First-principles data

C9H12OS5 [P-1, triclinic]
functional: r2SCAN+rVV10
K/μ: 1.88
speed of sound (longitudinal): 3.54 km s⁻¹
sound velocity v_T (shear mode): 1.97 km s⁻¹
mean acoustic wave velocity: 2.20 km s⁻¹
Debye temperature: 295 K
minimum lattice thermal conductivity: 0.85 W/(m K)

La2N2Te [C2/c]
functional: r2SCAN meta-GGA
pressure coefficient of the band gap dE_g/dP: -1.9 meV/GPa
calculated hydrostatic deformation potential of the gap (dE_g/dlnV): 0.13 eV
calculated dE_g^dir/d ln V: 0.30 eV
hydrostatic bulk modulus: 70.3 GPa

FePd6Pt3 [P2_1/m, monoclinic]
functional: r2SCAN meta-GGA
unsigned on-site spin magnetic moment (Fe, w/ SOC): 3.54 μ_B
unsigned on-site spin magnetic moment (Pt, w/ SOC): 0.18 μ_B
total spin magnetic moment with spin-orbit coupling: 5.60 μB per formula unit

Co2Se [Cmcm, orthorhombic]
functional: r2SCAN+rVV10
ρλ product along the least favorable axis: 45.7 ×10⁻¹⁶ Ω m²
transport spin polarization: 44 %